r2SCAN+rVV10 run on amorphous Si2N2O surface with 1.7 NH2/nm², 3.4 OH/nm² and 3.4 NH/nm², etch step (*O)Si(OH)3 + H2O(g) + H2O(g) → *OH + H2O(g) + Si(OH)4(g) (H2O breaking the last Si-O back bond, with a second H2O as the proton's relay; once the site has reacted with 2 H2O), Si site with initial Si-O bond lengths of 1.62, 1.62, 1.63 and 1.63 Å, cleavage of the 1.62 Å bond, 1.18 nm² surface cell (remark: its edge-sharing tetrahedra may be unusually reactive; one patch of a glass that a learned potential made; one site of one small amorphous model; the surface is metastable, as it has a lower form) finished: E_HOMO − E_vac of the slab (after the step, any gaseous product desorbed) = -5.94 eV, lowest unoccupied energy level of the slab relative to vacuum after the reaction step and removal of any gaseous product = -1.51 eV, shift in the out-of-plane dipole per cell relative to the pre-step surface (positive toward vacuum, after reaction and loss of any volatile product) = -0.08 e Å
r2SCAN+rVV10 run on 4H-SiC(000-1), with one H on each top C atom, etch step (*Si)CH3 + *Si-H → *Si-*Si + CH4(g) (CH4 leaving, with a neighbour's H; once the site has reacted with 2 H2), 0.98 nm² cell (remark: may include the relief of strain in an etched pit; on the hexagonally stacked one of this polytype's two terraces; other bonds change too) finished: E_HOMO − E_vac of the slab (after the step, any gaseous product desorbed) = -3.80 eV, lowest unoccupied energy level of the slab relative to vacuum after the reaction step and removal of any gaseous product = -1.32 eV, shift in the out-of-plane dipole per cell relative to the pre-step surface (positive toward vacuum, after reaction and loss of any volatile product) = 0.07 e Å
r2SCAN+rVV10 run on H-terminated Si(100)-(2×1) (one H per dimer atom), etch step (*Si)2(*SiH)Si• + HBr(g) → (*Si)2(*SiH)SiBr + H(g) (the dangling bond taking Br from HBr), 1.18 nm² supercell (remark: its k-points omit Γ, so the gap may be too wide) finished: vacuum-referenced highest occupied eigenvalue of the slab prior to the step = -5.10 eV, E_LUMO − E_vac of the slab before reaction = -3.97 eV, E_HOMO − E_vac of the slab (after the step, any gaseous product desorbed) = -5.46 eV
r2SCAN+rVV10 run on a-Si3N4 with 4.3 NH2/nm² and 4.3 NH/nm², etch step (*N)SiF3 + HF(g) + H2O(g) → *NH + H2O(g) + SiF4(g) (HF breaking the last Si-N back bond, with H2O as the proton's relay; once the site has reacted with 2 HF), reacting Si initially has nearest neighbors F at 1.58, 1.58 and 1.58 Å and N at 1.67 Å and loses its bond to the one at 1.67 Å, 1.16 nm² cell (remark: its edge-sharing tetrahedra may be unusually reactive; one patch of a glass that a learned potential made; one site of one small amorphous model; the surface is metastable, as it has a lower form) finished: E_HOMO − E_vac of the slab (after the step, any gaseous product desorbed) = -4.44 eV, lowest unoccupied energy level of the slab relative to vacuum after the reaction step and removal of any gaseous product = -0.76 eV, shift in the out-of-plane dipole per cell relative to the pre-step surface (positive toward vacuum, after reaction and loss of any volatile product) = 0.45 e Å
r2SCAN+rVV10 run on hydroxylated monoclinic HfO2(001) surface bearing 7.6 bridging OH/nm², surface unit cell of 1.05 nm² finished: highest occupied energy level of the slab with respect to vacuum = -7.09 eV, conduction band minimum of the slab relative to vacuum = -2.26 eV
r2SCAN+rVV10 run on otherwise H-covered diamond(110) surface, reaction BH2* → BH* + H* (decomposition of an adsorbed fragment; the group's H moves to a surface C atom that is bonded to its site) at two bonded surface atoms (C-BH2 and bare C), 1.07 nm² surface cell (remark: its k-points omit Γ, so the gap may be too wide; the surface rearranged as it relaxed) finished: position of the slab's highest filled level on the vacuum scale prior to the reaction step = -3.80 eV, vacuum-referenced LUMO level of the slab prior to the reaction = -1.98 eV
r2SCAN+rVV10 run on (100) surface of Si0.5Ge0.5 in the 2×1 reconstruction with one F at each end of every dimer, etch step F2(g) → F (on a further Ge) + F (on the site's neighbour Si and a further Ge), with the surface's Si-Ge parted (the first reaction of F2 near the Si-Si back bond of (*Si)2SiF2; once the site has reacted with 1 F2), near the site: one Si that starts bonded to Si at 2.33, Ge at 2.39, Ge at 2.39 and Ge at 2.40 Å, 1.22 nm² cell (remark: its k-points omit Γ, so the gap may be too wide; one random arrangement of the alloy) finished: vacuum-referenced highest occupied eigenvalue of the slab prior to the step = -7.05 eV, E_LUMO − E_vac of the slab before reaction = -5.56 eV
r2SCAN+rVV10 run on α-cristobalite SiO2(101) surface with OSiMe3 and OH densities of 2.4 and 2.4 nm⁻², reaction O-H* + ZnEt2 → O-ZnEt* + C2H6 (first ligand exchange), 1.63 nm² surface cell finished: E_HOMO − E_vac of the slab after the reaction step with any gaseous product removed = -6.48 eV, slab LUMO energy relative to vacuum after the reaction step (any gaseous product removed) = -0.92 eV, difference in surface-normal dipole per cell, reacted surface without any gaseous product minus the step's starting surface (positive towards the vacuum) = 0.15 e Å
r2SCAN+rVV10 run on hydroxylated Al2O3(0001) of the α phase, with 15.3 bridging OH groups per nm², reaction O-H* + O-Si(OH)3* → (O)2Si(OH)2* + H2O (condensation; following O-H* + SiCl4 → O-SiCl3* + HCl and then O-SiCl3* + H2O → O-SiCl2(OH)* + HCl and then O-SiCl2(OH)* + H2O → O-SiCl(OH)2* + HCl and then O-SiCl(OH)2* + H2O → O-Si(OH)3* + HCl; the grafted Si is bonded to one O of the surface), 1.37 nm² surface cell finished: position of the slab's highest filled level on the vacuum scale prior to the reaction step = -6.60 eV, vacuum-referenced LUMO level of the slab prior to the reaction = -1.27 eV, E_HOMO − E_vac of the slab after the reaction step with any gaseous product removed = -5.60 eV, slab LUMO energy relative to vacuum after the reaction step (any gaseous product removed) = -0.68 eV
r2SCAN+rVV10 run on Ge(111) surface with each topmost Ge atom bonded to one H atom, etch step (*Ge)Ge(OH)3 + HF(g) → *GeH + GeF(OH)3(g) (HF breaking the last Ge-Ge back bond), 1.25 nm² supercell (remark: its k-points omit Γ, so the gap may be too wide) finished: vacuum-referenced highest occupied eigenvalue of the slab prior to the step = -4.81 eV, E_LUMO − E_vac of the slab before reaction = -3.32 eV, E_HOMO − E_vac of the slab (after the step, any gaseous product desorbed) = -4.69 eV
r2SCAN+rVV10 run on hydroxylated bixbyite Y2O3(111), with 3.1 bridging OH per nm², reaction OH* + N2H4 → NHNH2* + H2O (surface group's replacement), 1.94 nm² surface cell finished: position of the slab's highest filled level on the vacuum scale prior to the reaction step = -5.14 eV, vacuum-referenced LUMO level of the slab prior to the reaction = -1.28 eV, E_HOMO − E_vac of the slab after the reaction step with any gaseous product removed = -4.99 eV, slab LUMO energy relative to vacuum after the reaction step (any gaseous product removed) = -1.17 eV
r2SCAN+rVV10 run on clean AlAs(001) in its c(4×4)-β reconstruction, reaction HCl(g) → Cl* + H* (dissociative adsorption) at the two atoms of one dimer (bare As and bare As), mid-block dimer, 1.28 nm² cell (remark: its k-points omit Γ, so the gap may be too wide) finished: position of the slab's highest filled level on the vacuum scale prior to the reaction step = -5.33 eV, vacuum-referenced LUMO level of the slab prior to the reaction = -4.15 eV
r2SCAN+rVV10 run on clean wurtzite ZnO(10-10) surface, etch step *ZnCl + HCl(g) → *ZnCl-Cl + H (on 1 O), where Cl is shared with Zn (HCl splitting its H-Cl bond; once the site has reacted with 1 HCl), 1.34 nm² supercell finished: vacuum-referenced highest occupied eigenvalue of the slab prior to the step = -6.03 eV, E_LUMO − E_vac of the slab before reaction = -4.78 eV, Δμz per cell (surface with adsorbed products − initial surface, z pointing out of the surface) = -0.18 e Å
r2SCAN+rVV10 run on bare GaSb(110), etch step Cl2(g) → Cl (on 1 Ga) + Cl (on 1 Sb) (Cl2 breaking its Cl-Cl bond), 1.58 nm² cell (remark: its k-points omit Γ, so the gap may be too wide) finished: vacuum-referenced highest occupied eigenvalue of the slab prior to the step = -5.12 eV, E_LUMO − E_vac of the slab before reaction = -3.79 eV
r2SCAN+rVV10 run on hydroxylated rutile SnO2(110), with 4.7 terminal OH and 4.7 bridging OH per nm², etch step *Sn + *OH + HF(g) + HF(g) → *Sn-F + HF(g) + H2O(g) (HF turning OH into H2O, with a second HF as the proton's relay), 1.29 nm² supercell (remark: sensitive to the slab's thickness) finished: E_HOMO − E_vac of the slab (after the step, any gaseous product desorbed) = -7.66 eV, lowest unoccupied energy level of the slab relative to vacuum after the reaction step and removal of any gaseous product = -5.40 eV, shift in the out-of-plane dipole per cell relative to the pre-step surface (positive toward vacuum, after reaction and loss of any volatile product) = -0.14 e Å
r2SCAN+rVV10 run on clean rutile GeO2(110) surface, etch step SF4(g) → F (on 1 Ge) + SF3 (on 1 O) (SF4 breaking its S-F bond), 1.07 nm² supercell (remark: sensitive to the slab's thickness) finished: vacuum-referenced highest occupied eigenvalue of the slab prior to the step = -8.29 eV, E_LUMO − E_vac of the slab before reaction = -6.03 eV, Δμz per cell (surface with adsorbed products − initial surface, z pointing out of the surface) = 0.31 e Å
r2SCAN+rVV10 run on bare InAs(110), etch step *In + *AsH2 + HBr(g) → *In-Br + AsH3(g) (HBr turning AsH2 into AsH3; once the site has reacted with 2 HBr), 1.57 nm² cell (remark: its k-points omit Γ, so the gap may be too wide) finished: vacuum-referenced highest occupied eigenvalue of the slab prior to the step = -5.90 eV, E_LUMO − E_vac of the slab before reaction = -4.20 eV, E_HOMO − E_vac of the slab (after the step, any gaseous product desorbed) = -5.85 eV, lowest unoccupied energy level of the slab relative to vacuum after the reaction step and removal of any gaseous product = -4.28 eV
r2SCAN+rVV10 run on fluorinated monoclinic ZrO2(-111), with 18.0 F per nm², etch step *ZrF4 + *O + HF(g) + HF(g) → *ZrF4-F + *O-H + HF(g) (HF splitting its H-F bond over ZrF4 and O, with a second HF as the proton's relay), at a site with one Zr that starts bonded to O at 1.97, O at 1.99, O at 2.24, F at 2.02, F at 2.07, F at 2.16 and F at 2.36 Å, 1.33 nm² cell (remark: the surface is metastable, as it has a lower form) finished: E_HOMO − E_vac of the slab (after the step, any gaseous product desorbed) = -9.72 eV, lowest unoccupied energy level of the slab relative to vacuum after the reaction step and removal of any gaseous product = -5.11 eV, shift in the out-of-plane dipole per cell relative to the pre-step surface (positive toward vacuum, after reaction and loss of any volatile product) = -0.10 e Å
r2SCAN+rVV10 run on H-covered Si(001)-2×1, strained by −3.0% in its plane, neutral S atom on Si's site, 2.22 nm² cell (remark: a carrier lies partly on the slab's underside; its k-points omit Γ, so the gap may be too wide) finished: highest occupied level of the slab (with S in the fourth atomic layer (under a dimer row), relative to vacuum) = -3.83 eV, lowest unoccupied level of the slab (with S in the fourth atomic layer (under a dimer row), relative to vacuum) = -3.62 eV, highest occupied level of the slab (with S in the sixth atomic layer, relative to vacuum) = -3.96 eV, lowest unoccupied level of the slab (with S in the sixth atomic layer, relative to vacuum) = -3.73 eV
r2SCAN+rVV10 run on GaN(10-10) surface with one terminal Ga-F bond per top-layer Ga and one terminal N-H bond per top-layer N, etch step *Ga + *NH2 + HF(g) → *Ga-F + NH3(g) (HF turning NH2 into NH3; once the site has reacted with 1 HF), 0.99 nm² supercell finished: vacuum-referenced highest occupied eigenvalue of the slab prior to the step = -8.35 eV, E_LUMO − E_vac of the slab before reaction = -5.45 eV, E_HOMO − E_vac of the slab (after the step, any gaseous product desorbed) = -8.32 eV, lowest unoccupied energy level of the slab relative to vacuum after the reaction step and removal of any gaseous product = -5.46 eV